Simulation summary

According to PBEsol+DMFT, NiPdAg4 (space group Pmmm, No. 47) has a largest local d moment surviving at long times in the paramagnet of 0.543 μ_B, a maximum equal-time d-shell moment of 1.004 μ_B and a quasiparticle mass enhancement factor m*/mb of 2.206.
At the r2SCAN+D3(BJ) level, Hg2OTe (space group I-42d) shows a ΔHf of -0.16 eV per atom.
At the SCAN level, Li5PS (space group P4/mmm, No. 123) shows a V/N of 14.1 Å³ per atom.
According to PET-OMat-S (machine-learned potential), TaAu5 (space group P2/m) has a largest normal-mode wavenumber at the simulation cell's Brillouin-zone center of 144.4 1/cm.
According to LDA, ZrPt2S2Te4 (space group P3m1, No. 156) (+1.5% biaxial strain parallel to (0001)) has a DOS within ~0.2 eV of EF of 0.413 states/eV per atom, an E(ε) − E(0) of 4.760 meV per atom and a mean in-plane stress σ∥ (positive = tensile) of 2.286 GPa.
According to PBEsol, BeAl2Te3Se (space group P1) (+3% uniaxial strain along [100], other dimensions held) has an E(ε) − E(0) of 4.507 meV per atom and a uniaxial normal stress (compression negative) of 1.778 GPa.
According to r²SCAN, CsKAg2ZrS4 (space group P2, No. 3) (+1.2% biaxial strain parallel to (010)) has a distance from S to its farthest first-shell neighbor of 2.617 Å and a perpendicular strain ε⊥ along the (010) normal of -0.496 %.
According to SCAN+rVV10, HgSc4As4Se (space group R3m, No. 160) has a ΔHf of -0.88 eV per atom.
According to PBEsol, ScAuTe2 (space group R-3m, No. 166) has a c44 of 3.05 GPa and a Hill-averaged Poisson ratio of 0.396.
At the HISS level, La3Y3InGa2Ge3 (space group C2, No. 5) (+1.5% biaxial strain parallel to (001)) shows a DOS within ~0.4 eV of EF of 0.555 states/eV per atom, an E(ε) − E(0) of 5.497 meV per atom and a mean in-plane stress σ∥ (positive = tensile) of 2.165 GPa.
According to SCAN+rVV10, GeSb (space group Fm-3m) has a calculated band gap of 0.00 eV.
At the r²SCAN level, YCo2P2 (space group I4/mmm, No. 139) (-0.8% biaxial strain parallel to (100)) shows a unit-cell parameter c of 9.273 Å, a ρ_calc of 6.566 g/cm^3, a mean nearest-neighbor separation of 2.361 Å, a shortest Co nearest-neighbour distance of 2.212 Å, a distance from Co to its farthest first-shell neighbor of 2.227 Å and a perpendicular strain ε⊥ along the (100) normal of 0.418 %.
According to r²SCAN, Zr4WCr (space group P4/mmm, No. 123) has a DOS within ~0.2 eV of EF of 1.234 states/eV per atom, a DOS spin polarization near EF of 4.47 % and a maximum local spin moment of 3.350 μ_B.
At the PBEsol level, Ti2VIr2CuGa2 (space group P-4m2, No. 115) shows a magnetic moment per atom of 0.23 μB per atom.
At the MACE-MPA-0 (machine-learned potential) level, ordered Ba0.25Ca0.75Te (space group P4/mmm, No. 123) shows a V/N of 36.2 Å³ per atom.
According to r2SCAN+D3(BJ), ordered Ta0.25Nb0.75S2 (space group R3m, No. 160) has a ΔHf of -1.29 eV per atom.